Relaxed structures from a DFT study of Os on Ga's site in GaN (P63mc)

They can include metastable forms and reference structures, such as a clean host or a free molecule. Learned potentials proposed many of the starting structures, and made any amorphous part.

A periodic cell (Ga149N150Os, charge +2, net moment 1 μB), relaxed in DD-r2SCAN (18.4% exact exchange):
300
Lattice="15.8551 0 0 -7.9275 13.7309 0 0 0 15.4707" pbc="T T T"
Ga 6.357 1.831 0
Ga 9.506 1.832 0
Ga 3.249 1.859 0.025
Ga 12.632 1.853 0.027
Ga -1.661 4.628 0.034
Ga 1.649 4.631 0.025
Ga 4.774 4.588 0
Ga 7.926 4.579 -0.001
Ga 11.077 4.585 0.002
Ga -3.182 7.334 0.001
Ga -0.003 7.337 0.006
Ga 3.179 7.337 0
Ga 6.342 7.322 -0.001
Ga 9.509 7.321 -0.001
Ga 7.923 10.047 0.002
Ga -4.753 10.055 0.001
Ga -1.584 10.071 0
Ga 1.583 10.072 0
Ga 4.754 10.064 0
Ga -6.336 12.725 0.034
Ga -3.161 12.807 0.006
Ga 0.001 12.813 0
Ga 3.163 12.812 0.004
Ga 6.335 12.76 0.027
N -0.005 1.828 1.855
N 3.176 1.833 1.944
N 6.342 1.831 1.941
N 9.513 1.831 1.941
N 12.681 1.834 1.949
N 1.589 4.58 1.944
N 4.755 4.576 1.941
N 7.926 4.577 1.941
N 11.098 4.577 1.944
N -3.173 7.323 1.943
N -0.002 7.323 1.946
N 3.171 7.324 1.941
N 6.341 7.323 1.941
N 9.512 7.323 1.942
N -4.758 10.069 1.943
N -1.587 10.069 1.943
N 1.585 10.069 1.942
N 4.757 10.07 1.941
N 7.926 10.07 1.944
N -3.173 12.815 1.946
N -0.001 12.816 1.942
N 3.172 12.816 1.944
N 6.343 12.812 1.949
N -1.591 4.579 1.954
N -6.344 12.811 1.954
Ga 1.625 0.897 2.59
Ga 4.774 0.908 2.59
Ga 7.929 0.913 2.581
Ga 11.085 0.91 2.589
Ga 14.238 0.897 2.583
Ga 0.004 3.706 2.59
Ga 3.183 3.669 2.595
Ga 6.345 3.662 2.581
Ga 9.508 3.662 2.581
Ga 12.67 3.667 2.599
Ga -1.59 6.425 2.592
Ga 1.587 6.427 2.59
Ga 4.758 6.411 2.581
Ga 7.926 6.408 2.579
Ga 11.094 6.41 2.582
Ga 9.512 9.15 2.582
Ga -3.17 9.155 2.582
Ga -0.001 9.16 2.581
Ga 3.169 9.157 2.581
Ga 6.34 9.15 2.581
Ga -4.744 11.888 2.592
Ga -1.581 11.898 2.581
Ga 1.582 11.899 2.581
Ga 4.744 11.891 2.589
Ga 7.924 11.886 2.599
N 1.578 0.92 4.512
N 4.753 0.916 4.525
N 7.927 0.916 4.522
N 11.1 0.916 4.525
N 14.275 0.919 4.512
N -0.001 3.653 4.512
N 3.169 3.661 4.527
N 6.34 3.661 4.522
N 9.512 3.661 4.522
N 12.683 3.661 4.53
N -1.585 6.407 4.528
N 1.584 6.406 4.525
N 4.755 6.407 4.522
N 7.926 6.408 4.521
N 11.098 6.408 4.523
N -3.172 9.154 4.523
N -0.001 9.154 4.522
N 3.17 9.154 4.522
N 6.341 9.154 4.522
N 9.512 9.154 4.523
N -4.758 11.901 4.528
N -1.586 11.9 4.522
N 1.585 11.9 4.522
N 4.757 11.902 4.525
N 7.926 11.9 4.53
Ga -0.003 1.83 5.169
Ga 3.174 1.832 5.164
Ga 6.344 1.832 5.16
Ga 9.51 1.832 5.16
Ga 12.68 1.831 5.163
Ga -1.591 4.58 5.163
Ga 1.588 4.58 5.164
Ga 4.761 4.58 5.161
Ga 7.927 4.578 5.157
Ga 11.092 4.58 5.162
Ga -3.175 7.325 5.161
Ga -0.001 7.328 5.162
Ga 3.173 7.325 5.16
Ga 6.342 7.323 5.157
Ga 9.511 7.322 5.158
Ga -4.757 10.066 5.161
Ga -1.586 10.07 5.159
Ga 1.585 10.07 5.158
Ga 4.756 10.067 5.16
Ga 7.926 10.063 5.162
Ga -6.343 12.811 5.163
Ga -3.168 12.813 5.162
Ga 0 12.815 5.158
Ga 3.167 12.814 5.161
Ga 6.34 12.813 5.163
N 0 1.831 7.108
N 3.168 1.83 7.105
N 6.341 1.831 7.102
N 9.513 1.831 7.102
N 12.686 1.83 7.104
N -1.584 4.576 7.104
N 1.583 4.576 7.105
N 4.755 4.577 7.102
N 7.927 4.577 7.1
N 11.098 4.577 7.103
N -3.172 7.323 7.103
N -0.001 7.324 7.103
N 3.17 7.323 7.102
N 6.341 7.323 7.1
N 9.512 7.323 7.101
N -4.758 10.069 7.103
N -1.586 10.069 7.101
N 1.585 10.069 7.101
N 4.756 10.07 7.102
N 7.927 10.069 7.103
N -6.343 12.819 7.104
N -3.171 12.816 7.103
N -0.001 12.816 7.101
N 3.17 12.816 7.102
N 6.342 12.819 7.104
Ga 1.587 0.914 7.74
Ga 4.76 0.914 7.733
Ga 7.927 0.914 7.734
Ga 11.095 0.914 7.733
Ga 14.266 0.914 7.739
Ga -0.001 3.664 7.74
Ga 3.173 3.664 7.733
Ga 6.343 3.662 7.734
Ga 9.51 3.662 7.734
Ga 12.68 3.663 7.733
Ga -1.587 6.412 7.733
Ga 1.585 6.413 7.733
Ga 4.757 6.409 7.734
Ga 7.927 6.408 7.733
Ga 11.096 6.409 7.735
Ga -3.171 9.155 7.735
Ga 0 9.157 7.734
Ga 3.17 9.155 7.734
Ga 6.341 9.152 7.734
Ga 9.513 9.152 7.735
Ga -4.754 11.898 7.733
Ga -1.584 11.899 7.734
Ga 1.583 11.899 7.734
Ga 4.753 11.898 7.733
Ga 7.926 11.897 7.733
N 1.586 0.915 9.695
N 4.758 0.915 9.681
N 7.928 0.915 9.679
N 11.097 0.915 9.679
N 14.27 0.916 9.692
N -0.001 3.663 9.695
N 3.172 3.663 9.682
N 6.342 3.661 9.679
N 9.512 3.662 9.68
N 12.682 3.663 9.681
N -1.587 6.41 9.68
N 1.585 6.41 9.681
N 4.756 6.408 9.679
N 7.927 6.408 9.679
N 11.097 6.408 9.68
N -3.171 9.154 9.68
N -0.001 9.155 9.679
N 3.17 9.155 9.679
N 6.341 9.154 9.68
N 9.512 9.153 9.68
N -4.756 11.899 9.68
N -1.585 11.9 9.679
N 1.585 11.9 9.679
N 4.755 11.9 9.679
N 7.927 11.898 9.681
Ga -0.001 1.831 10.298
Ga 3.182 1.834 10.3
Ga 6.346 1.832 10.308
Ga 9.51 1.832 10.308
Ga 12.674 1.834 10.302
Ga -1.596 4.586 10.3
Ga 1.594 4.586 10.3
Ga 4.762 4.581 10.308
Ga 7.927 4.579 10.309
Ga 11.092 4.58 10.309
Ga -3.175 7.326 10.309
Ga -0.001 7.328 10.308
Ga 3.174 7.327 10.308
Ga 6.343 7.323 10.309
Ga 9.511 7.322 10.31
Ga -4.757 10.065 10.309
Ga -1.586 10.07 10.31
Ga 1.585 10.07 10.309
Ga 4.755 10.067 10.308
Ga 7.927 10.063 10.309
Ga -6.34 12.803 10.3
Ga -3.168 12.813 10.308
Ga 0 12.815 10.309
Ga 3.167 12.814 10.308
Ga 6.339 12.806 10.302
N 0.004 1.833 12.292
N 3.179 1.834 12.262
N 6.344 1.831 12.256
N 9.513 1.832 12.256
N 12.679 1.835 12.259
N -1.594 4.582 12.262
N 1.591 4.583 12.262
N 4.757 4.578 12.258
N 7.927 4.578 12.256
N 11.097 4.578 12.258
N -3.174 7.324 12.257
N -0.002 7.324 12.258
N 3.172 7.325 12.256
N 6.342 7.323 12.256
N 9.511 7.323 12.257
N -4.758 10.067 12.257
N -1.586 10.069 12.257
N 1.585 10.07 12.256
N 4.757 10.069 12.256
N 7.927 10.068 12.258
N -6.342 12.807 12.262
N -3.172 12.814 12.258
N 0 12.816 12.256
N 3.171 12.816 12.257
N 6.343 12.81 12.259
Ga 1.612 0.899 12.807
Ga 14.246 0.902 12.832
Ga -0.001 3.693 12.807
Ga 4.772 0.909 12.881
Ga 7.929 0.913 12.885
Ga 11.088 0.912 12.882
Ga 3.181 3.668 12.881
Ga 6.346 3.662 12.886
Ga 9.508 3.662 12.887
Ga 12.671 3.666 12.886
Ga -1.59 6.423 12.884
Ga 1.587 6.425 12.881
Ga 4.758 6.411 12.886
Ga 7.926 6.408 12.888
Ga 11.094 6.41 12.888
Ga 9.513 9.15 12.888
Ga -3.17 9.155 12.886
Ga 0 9.159 12.887
Ga 3.169 9.157 12.885
Ga 6.34 9.15 12.887
Ga -4.746 11.889 12.884
Ga -1.582 11.898 12.887
Ga 1.583 11.899 12.887
Ga 4.748 11.894 12.882
Ga 7.924 11.887 12.886
N 4.759 0.909 14.831
N 7.93 0.912 14.832
N 11.106 0.913 14.832
N 14.296 0.932 14.832
N 3.166 3.659 14.834
N 6.34 3.658 14.833
N 9.51 3.659 14.834
N 12.679 3.66 14.838
N -1.585 6.413 14.835
N 1.58 6.414 14.831
N 4.752 6.408 14.833
N 7.925 6.407 14.834
N 11.099 6.408 14.835
N -3.169 9.156 14.833
N 0 9.155 14.834
N 3.169 9.159 14.832
N 6.338 9.153 14.834
N 9.513 9.154 14.835
N -4.753 11.899 14.835
N -1.585 11.9 14.834
N 1.587 11.901 14.834
N 4.757 11.908 14.832
N 7.923 11.897 14.838
N 1.58 0.892 14.853
N -0.023 3.669 14.853
Os 0.051 1.861 15.364

A periodic cell (Ga149N150Os, charge +1), relaxed in DD-r2SCAN (18.4% exact exchange):
300
Lattice="15.8551 0 0 -7.9275 13.7309 0 0 0 15.4707" pbc="T T T"
Ga 3.219 1.844 0.02
Ga 6.35 1.832 0.001
Ga 9.503 1.832 0.001
Ga 12.635 1.844 0.02
Ga -1.622 4.613 0.02
Ga 1.621 4.613 0.02
Ga 4.766 4.583 0.001
Ga 7.927 4.579 -0.001
Ga 11.088 4.583 0.001
Ga -3.177 7.33 0.001
Ga -0.001 7.332 0.002
Ga 3.176 7.33 0.001
Ga 6.343 7.322 -0.001
Ga 9.511 7.322 -0.001
Ga -4.754 10.061 0.001
Ga -1.585 10.07 0
Ga 1.583 10.07 0
Ga 4.752 10.061 0.001
Ga 7.927 10.058 0.001
Ga -6.33 12.767 0.02
Ga -3.164 12.811 0.002
Ga -0.001 12.814 0
Ga 3.163 12.811 0.002
Ga 6.329 12.767 0.02
N -0.001 1.831 1.905
N 3.175 1.833 1.95
N 6.342 1.831 1.944
N 9.512 1.831 1.944
N 12.679 1.833 1.95
N -1.59 4.58 1.95
N 1.588 4.58 1.95
N 4.756 4.577 1.944
N 7.927 4.577 1.943
N 11.098 4.577 1.944
N -3.172 7.323 1.944
N -0.001 7.323 1.945
N 3.171 7.323 1.944
N 6.341 7.323 1.943
N 9.512 7.323 1.943
N -4.757 10.069 1.944
N -1.586 10.069 1.943
N 1.585 10.069 1.943
N 4.756 10.069 1.944
N 7.927 10.07 1.944
N -6.342 12.811 1.95
N -3.172 12.816 1.945
N -0.001 12.816 1.943
N 3.17 12.816 1.945
N 6.341 12.811 1.95
Ga 1.598 0.908 2.58
Ga 4.764 0.912 2.586
Ga 7.927 0.914 2.58
Ga 11.089 0.912 2.586
Ga 14.256 0.908 2.58
Ga -0.001 3.677 2.58
Ga 3.176 3.665 2.59
Ga 6.343 3.662 2.58
Ga 9.51 3.662 2.58
Ga 12.677 3.665 2.59
Ga -1.587 6.417 2.586
Ga 1.586 6.417 2.586
Ga 4.757 6.409 2.58
Ga 7.927 6.408 2.579
Ga 11.096 6.409 2.58
Ga -3.171 9.155 2.58
Ga -0.001 9.157 2.58
Ga 3.169 9.155 2.58
Ga 6.341 9.152 2.58
Ga 9.513 9.152 2.58
Ga -4.75 11.895 2.586
Ga -1.584 11.899 2.58
Ga 1.583 11.899 2.58
Ga 4.749 11.895 2.586
Ga 7.927 11.893 2.59
N 1.581 0.918 4.518
N 4.755 0.915 4.526
N 7.927 0.915 4.523
N 11.098 0.915 4.526
N 14.272 0.918 4.518
N -0.001 3.658 4.518
N 3.17 3.662 4.528
N 6.341 3.662 4.522
N 9.512 3.662 4.522
N 12.684 3.662 4.528
N -1.586 6.407 4.526
N 1.584 6.407 4.526
N 4.756 6.408 4.522
N 7.927 6.408 4.522
N 11.098 6.408 4.522
N -3.172 9.154 4.523
N -0.001 9.154 4.522
N 3.17 9.154 4.523
N 6.341 9.154 4.522
N 9.512 9.154 4.522
N -4.757 11.901 4.526
N -1.586 11.9 4.522
N 1.585 11.9 4.522
N 4.756 11.901 4.526
N 7.927 11.9 4.528
Ga -0.001 1.831 5.164
Ga 3.171 1.831 5.16
Ga 6.343 1.832 5.158
Ga 9.511 1.832 5.158
Ga 12.682 1.831 5.16
Ga -1.587 4.578 5.16
Ga 1.585 4.578 5.16
Ga 4.759 4.579 5.159
Ga 7.927 4.578 5.157
Ga 11.095 4.579 5.159
Ga -3.173 7.324 5.158
Ga -0.001 7.326 5.16
Ga 3.172 7.324 5.158
Ga 6.342 7.323 5.157
Ga 9.512 7.323 5.157
Ga -4.757 10.068 5.158
Ga -1.586 10.07 5.157
Ga 1.585 10.07 5.157
Ga 4.756 10.068 5.158
Ga 7.927 10.066 5.159
Ga -6.342 12.815 5.16
Ga -3.17 12.814 5.16
Ga -0.001 12.815 5.157
Ga 3.168 12.814 5.16
Ga 6.341 12.815 5.16
N -0.001 1.831 7.107
N 3.168 1.83 7.104
N 6.341 1.831 7.101
N 9.512 1.831 7.101
N 12.685 1.83 7.104
N -1.584 4.576 7.104
N 1.583 4.576 7.104
N 4.756 4.577 7.102
N 7.927 4.577 7.101
N 11.097 4.577 7.102
N -3.172 7.323 7.101
N -0.001 7.324 7.102
N 3.171 7.323 7.102
N 6.341 7.323 7.101
N 9.512 7.323 7.101
N -4.758 10.069 7.101
N -1.586 10.069 7.101
N 1.585 10.069 7.101
N 4.756 10.069 7.101
N 7.927 10.069 7.102
N -6.343 12.818 7.104
N -3.171 12.815 7.102
N -0.001 12.816 7.101
N 3.17 12.815 7.102
N 6.341 12.818 7.104
Ga 1.585 0.915 7.74
Ga 4.758 0.914 7.733
Ga 7.927 0.915 7.734
Ga 11.096 0.914 7.733
Ga 14.269 0.915 7.74
Ga -0.001 3.662 7.74
Ga 3.172 3.663 7.732
Ga 6.342 3.662 7.734
Ga 9.511 3.662 7.734
Ga 12.681 3.663 7.732
Ga -1.586 6.41 7.733
Ga 1.585 6.41 7.733
Ga 4.757 6.409 7.734
Ga 7.927 6.408 7.734
Ga 11.097 6.409 7.734
Ga -3.171 9.154 7.734
Ga -0.001 9.155 7.734
Ga 3.17 9.154 7.734
Ga 6.341 9.153 7.734
Ga 9.512 9.153 7.734
Ga -4.755 11.899 7.733
Ga -1.585 11.9 7.734
Ga 1.584 11.9 7.734
Ga 4.754 11.899 7.733
Ga 7.927 11.898 7.732
N 1.583 0.916 9.692
N 4.758 0.915 9.678
N 7.927 0.915 9.679
N 11.096 0.915 9.678
N 14.27 0.916 9.692
N -0.001 3.66 9.692
N 3.172 3.663 9.678
N 6.342 3.662 9.679
N 9.512 3.662 9.679
N 12.681 3.663 9.678
N -1.586 6.41 9.678
N 1.585 6.41 9.678
N 4.756 6.408 9.679
N 7.927 6.408 9.679
N 11.097 6.408 9.679
N -3.171 9.154 9.679
N -0.001 9.155 9.679
N 3.17 9.154 9.679
N 6.341 9.154 9.679
N 9.512 9.154 9.679
N -4.756 11.899 9.678
N -1.586 11.9 9.679
N 1.584 11.9 9.679
N 4.754 11.899 9.678
N 7.927 11.898 9.678
Ga -0.001 1.831 10.317
Ga 3.178 1.834 10.304
Ga 6.344 1.832 10.31
Ga 9.51 1.832 10.31
Ga 12.675 1.834 10.304
Ga -1.593 4.583 10.304
Ga 1.592 4.583 10.304
Ga 4.759 4.579 10.311
Ga 7.927 4.578 10.311
Ga 11.094 4.579 10.311
Ga -3.174 7.325 10.31
Ga -0.001 7.326 10.31
Ga 3.172 7.325 10.31
Ga 6.342 7.323 10.311
Ga 9.512 7.323 10.311
Ga -4.757 10.067 10.31
Ga -1.586 10.07 10.311
Ga 1.584 10.07 10.311
Ga 4.755 10.067 10.31
Ga 7.927 10.066 10.311
Ga -6.341 12.807 10.304
Ga -3.17 12.814 10.31
Ga -0.001 12.815 10.311
Ga 3.168 12.814 10.31
Ga 6.34 12.807 10.304
N -0.001 1.831 12.302
N 3.18 1.835 12.254
N 6.343 1.832 12.256
N 9.51 1.832 12.256
N 12.674 1.835 12.254
N -1.594 4.583 12.254
N 1.593 4.583 12.254
N 4.757 4.578 12.258
N 7.927 4.578 12.257
N 11.097 4.578 12.258
N -3.174 7.325 12.256
N -0.001 7.324 12.257
N 3.172 7.325 12.256
N 6.342 7.323 12.257
N 9.512 7.323 12.257
N -4.757 10.067 12.256
N -1.586 10.069 12.257
N 1.585 10.069 12.257
N 4.756 10.067 12.256
N 7.927 10.068 12.258
N -6.341 12.806 12.254
N -3.171 12.815 12.257
N -0.001 12.816 12.257
N 3.17 12.815 12.257
N 6.34 12.806 12.254
Ga 1.613 0.899 12.848
Ga 14.241 0.899 12.848
Ga -0.001 3.694 12.848
Ga 4.766 0.913 12.885
Ga 7.927 0.914 12.888
Ga 11.088 0.913 12.885
Ga 3.176 3.665 12.889
Ga 6.344 3.662 12.889
Ga 9.51 3.662 12.889
Ga 12.677 3.665 12.889
Ga -1.589 6.418 12.885
Ga 1.588 6.418 12.885
Ga 4.758 6.41 12.889
Ga 7.927 6.408 12.89
Ga 11.096 6.41 12.889
Ga -3.171 9.155 12.888
Ga -0.001 9.157 12.889
Ga 3.169 9.155 12.888
Ga 6.341 9.152 12.889
Ga 9.513 9.152 12.889
Ga -4.75 11.892 12.885
Ga -1.584 11.899 12.889
Ga 1.583 11.899 12.889
Ga 4.749 11.892 12.885
Ga 7.927 11.893 12.889
N 1.621 0.895 14.827
N 4.763 0.912 14.833
N 7.927 0.913 14.834
N 11.091 0.912 14.833
N 14.233 0.895 14.827
N -0.001 3.703 14.827
N 3.169 3.661 14.838
N 6.342 3.66 14.835
N 9.512 3.66 14.835
N 12.684 3.661 14.838
N -1.586 6.416 14.833
N 1.585 6.416 14.833
N 4.755 6.409 14.835
N 7.927 6.408 14.835
N 11.099 6.409 14.835
N -3.17 9.155 14.834
N -0.001 9.155 14.835
N 3.168 9.155 14.834
N 6.34 9.154 14.835
N 9.514 9.154 14.835
N -4.751 11.896 14.833
N -1.585 11.9 14.835
N 1.584 11.9 14.835
N 4.749 11.896 14.833
N 7.927 11.901 14.838
Os -0.001 1.831 15.355

A periodic cell (Ga149N150Os, net moment 1 μB), relaxed in DD-r2SCAN (18.4% exact exchange):
300
Lattice="15.8551 0 0 -7.9275 13.7309 0 0 0 15.4707" pbc="T T T"
Ga 3.168 1.819 0.005
Ga 6.341 1.828 0
Ga 9.512 1.828 0
Ga 12.686 1.819 0.005
Ga -1.626 4.638 0.021
Ga 1.625 4.638 0.021
Ga 4.758 4.572 0
Ga 7.927 4.572 0
Ga 11.096 4.572 0
Ga -3.185 7.342 0.003
Ga -0.001 7.335 -0.001
Ga 3.184 7.342 0.003
Ga 6.342 7.315 0
Ga 9.512 7.315 0
Ga 7.927 10.049 0.001
Ga -4.758 10.062 0.002
Ga -1.587 10.074 -0.001
Ga 1.586 10.074 -0.001
Ga 4.756 10.062 0.002
Ga -6.345 12.772 0.011
Ga -3.175 12.812 -0.001
Ga -0.001 12.816 -0.001
Ga 3.173 12.812 -0.001
Ga 6.343 12.772 0.011
N -0.001 1.846 1.917
N 3.171 1.831 1.945
N 6.341 1.829 1.945
N 9.513 1.829 1.945
N 12.683 1.831 1.945
N 4.755 4.575 1.945
N 7.927 4.574 1.944
N 11.099 4.575 1.945
N -3.175 7.328 1.948
N -0.001 7.328 1.945
N 3.174 7.328 1.948
N 6.342 7.319 1.945
N 9.512 7.319 1.945
N -4.759 10.067 1.947
N -1.588 10.071 1.944
N 1.586 10.071 1.944
N 4.758 10.067 1.947
N 7.927 10.062 1.946
N -3.174 12.815 1.944
N -0.001 12.816 1.944
N 3.172 12.815 1.944
N -1.593 4.592 1.954
N 1.591 4.592 1.954
N -6.345 12.804 1.951
N 6.343 12.804 1.951
Ga 1.576 0.915 2.555
Ga 4.754 0.914 2.578
Ga 7.927 0.915 2.578
Ga 11.1 0.914 2.578
Ga 14.278 0.915 2.555
Ga -0.001 3.669 2.568
Ga 3.17 3.66 2.581
Ga 6.341 3.66 2.578
Ga 9.513 3.66 2.578
Ga 12.684 3.66 2.581
Ga -1.587 6.42 2.586
Ga 1.586 6.42 2.586
Ga 4.756 6.406 2.579
Ga 7.927 6.404 2.579
Ga 11.098 6.406 2.579
Ga 6.341 9.149 2.58
Ga 9.513 9.149 2.58
Ga -3.173 9.157 2.581
Ga -0.001 9.159 2.578
Ga 3.172 9.157 2.581
Ga -4.757 11.898 2.582
Ga -1.587 11.902 2.577
Ga 1.585 11.902 2.577
Ga 4.756 11.898 2.582
Ga 7.927 11.893 2.585
N 1.581 0.917 4.511
N 4.754 0.916 4.523
N 7.927 0.916 4.523
N 11.099 0.916 4.523
N 14.273 0.917 4.511
N -0.001 3.665 4.52
N 3.169 3.662 4.525
N 6.341 3.661 4.523
N 9.513 3.661 4.523
N 12.685 3.662 4.525
N -1.586 6.413 4.529
N 1.585 6.413 4.529
N 4.756 6.407 4.524
N 7.927 6.406 4.523
N 11.098 6.407 4.524
N -3.172 9.156 4.525
N -0.001 9.158 4.523
N 3.171 9.156 4.525
N 6.341 9.152 4.524
N 9.513 9.152 4.524
N -4.757 11.9 4.526
N -1.586 11.902 4.522
N 1.585 11.902 4.522
N 4.756 11.9 4.526
N 7.927 11.897 4.528
Ga -0.001 1.833 5.152
Ga 3.165 1.829 5.153
Ga 6.34 1.83 5.156
Ga 9.513 1.83 5.156
Ga 12.688 1.829 5.153
Ga -1.585 4.579 5.156
Ga 1.584 4.579 5.156
Ga 4.756 4.576 5.156
Ga 7.927 4.575 5.156
Ga 11.098 4.576 5.156
Ga -3.174 7.325 5.158
Ga -0.001 7.328 5.159
Ga 3.172 7.325 5.158
Ga 6.342 7.321 5.157
Ga 9.512 7.321 5.157
Ga -4.759 10.07 5.157
Ga -1.586 10.072 5.157
Ga 1.585 10.072 5.157
Ga 4.757 10.07 5.157
Ga 7.927 10.067 5.157
Ga -6.344 12.82 5.153
Ga -3.172 12.816 5.156
Ga -0.001 12.816 5.156
Ga 3.17 12.816 5.156
Ga 6.342 12.819 5.153
N -0.001 1.833 7.101
N 3.167 1.829 7.101
N 6.341 1.83 7.101
N 9.513 1.83 7.101
N 12.687 1.829 7.101
N -1.585 4.578 7.103
N 1.584 4.578 7.103
N 4.756 4.577 7.101
N 7.927 4.576 7.101
N 11.098 4.577 7.101
N -3.173 7.325 7.102
N -0.001 7.327 7.102
N 3.172 7.325 7.102
N 6.342 7.322 7.101
N 9.512 7.322 7.101
N -4.758 10.07 7.101
N -1.586 10.071 7.101
N 1.585 10.071 7.101
N 4.757 10.07 7.101
N 7.927 10.067 7.101
N -6.343 12.819 7.101
N -3.171 12.816 7.101
N -0.001 12.816 7.101
N 3.17 12.816 7.101
N 6.342 12.819 7.101
Ga 1.581 0.917 7.739
Ga 4.755 0.915 7.733
Ga 7.927 0.916 7.734
Ga 11.099 0.915 7.733
Ga 14.272 0.917 7.739
Ga -0.001 3.661 7.738
Ga 3.171 3.661 7.731
Ga 6.341 3.661 7.734
Ga 9.512 3.661 7.734
Ga 12.683 3.661 7.731
Ga -1.586 6.411 7.732
Ga 1.585 6.411 7.732
Ga 4.756 6.407 7.734
Ga 7.927 6.406 7.735
Ga 11.097 6.407 7.734
Ga -3.172 9.156 7.734
Ga -0.001 9.157 7.736
Ga 3.171 9.156 7.734
Ga 6.341 9.152 7.734
Ga 9.512 9.152 7.734
Ga -4.758 11.901 7.731
Ga -1.586 11.901 7.735
Ga 1.585 11.901 7.735
Ga 4.756 11.901 7.731
Ga 7.927 11.899 7.729
N 1.579 0.918 9.691
N 4.755 0.915 9.678
N 7.927 0.915 9.679
N 11.099 0.915 9.678
N 14.275 0.918 9.691
N -0.001 3.662 9.691
N 3.172 3.66 9.675
N 6.341 3.661 9.679
N 9.512 3.661 9.679
N 12.681 3.66 9.675
N -1.587 6.414 9.675
N 1.585 6.414 9.675
N 4.756 6.406 9.679
N 7.927 6.406 9.679
N 11.098 6.406 9.679
N -3.172 9.156 9.678
N -0.001 9.157 9.68
N 3.17 9.156 9.678
N 6.341 9.151 9.678
N 9.513 9.151 9.678
N -4.757 11.9 9.675
N -1.587 11.902 9.679
N 1.585 11.902 9.679
N 4.755 11.9 9.675
N 7.927 11.895 9.672
Ga -0.001 1.835 10.337
Ga 3.172 1.832 10.313
Ga 6.341 1.83 10.312
Ga 9.513 1.83 10.312
Ga 12.682 1.832 10.313
Ga -1.594 4.585 10.302
Ga 1.593 4.585 10.302
Ga 4.757 4.576 10.313
Ga 7.927 4.575 10.313
Ga 11.097 4.576 10.313
Ga -3.174 7.326 10.311
Ga -0.001 7.326 10.312
Ga 3.173 7.326 10.311
Ga 6.342 7.321 10.313
Ga 9.512 7.321 10.313
Ga -4.758 10.069 10.311
Ga -1.587 10.071 10.313
Ga 1.586 10.071 10.313
Ga 4.757 10.069 10.311
Ga 7.927 10.065 10.311
Ga -6.344 12.808 10.306
Ga -3.173 12.815 10.312
Ga -0.001 12.816 10.313
Ga 3.172 12.815 10.312
Ga 6.343 12.808 10.306
N -1.603 4.595 12.243
N 1.601 4.595 12.243
N -6.345 12.799 12.246
N 6.344 12.799 12.246
N -0.001 1.845 12.321
N 3.171 1.83 12.257
N 6.341 1.829 12.257
N 9.512 1.829 12.257
N 12.682 1.83 12.257
N 4.755 4.575 12.259
N 7.927 4.574 12.258
N 11.098 4.575 12.259
N -3.178 7.329 12.254
N -0.001 7.327 12.258
N 3.176 7.329 12.254
N 6.342 7.318 12.257
N 9.512 7.318 12.257
N -4.76 10.066 12.254
N -1.587 10.071 12.257
N 1.586 10.071 12.257
N 4.758 10.066 12.254
N 7.927 10.06 12.255
N -3.174 12.815 12.257
N -0.001 12.816 12.258
N 3.173 12.815 12.257
Ga 1.603 0.889 12.888
Ga 4.758 0.914 12.892
Ga 7.927 0.915 12.891
Ga 11.096 0.914 12.892
Ga 14.251 0.889 12.888
Ga -0.001 3.727 12.857
Ga 3.169 3.661 12.893
Ga 6.341 3.659 12.891
Ga 9.513 3.659 12.891
Ga 12.685 3.661 12.893
Ga -1.593 6.423 12.891
Ga 1.592 6.423 12.891
Ga 4.756 6.406 12.891
Ga 7.927 6.404 12.891
Ga 11.098 6.406 12.891
Ga 6.341 9.148 12.891
Ga 9.513 9.148 12.891
Ga -3.174 9.157 12.89
Ga -0.001 9.159 12.892
Ga 3.173 9.157 12.89
Ga -4.758 11.893 12.892
Ga -1.587 11.902 12.892
Ga 1.586 11.902 12.892
Ga 4.756 11.893 12.892
Ga 7.927 11.888 12.892
N 1.623 0.833 14.827
N 14.231 0.833 14.826
N 4.758 0.913 14.836
N 7.927 0.915 14.836
N 11.095 0.913 14.836
N 3.165 3.658 14.838
N 6.342 3.658 14.836
N 9.512 3.658 14.836
N 12.689 3.658 14.838
N -0.001 3.889 14.795
N -1.604 6.45 14.834
N 1.603 6.45 14.834
N 4.756 6.403 14.837
N 7.927 6.401 14.836
N 11.098 6.403 14.837
N 6.339 9.142 14.836
N 9.515 9.142 14.836
N -3.174 9.162 14.835
N -0.001 9.164 14.836
N 3.172 9.162 14.835
N -4.749 11.882 14.835
N -1.586 11.903 14.836
N 1.585 11.903 14.836
N 4.748 11.882 14.835
N 7.927 11.871 14.835
Os -0.001 1.977 15.319
